Simulation summary

[r²SCAN+rVV10] Ac2GeBr2 (R-3m): nearest-neighbour Ac–Ge distance = 3.18 Å, nearest-neighbour Ac–Br distance = 3.21 Å